Calculated properties

dinickel silicide (#62), Co-on-Ni substitution, Wyckoff 4c site of Ni, shortest interatomic distance 2.29 Å (to Si)
functional: RPBE
remark: not checked against measurements
defect formation energy relative to the lowest-energy Co site at the Ni-rich limit where a native defect becomes spontaneous: 0.00 eV
defect formation energy relative to the lowest-energy Co site at the Si-rich limit where a native defect becomes spontaneous: 0.00 eV
E_f − E_f,min for Co sites at mid-range chemical potentials: 0.00 eV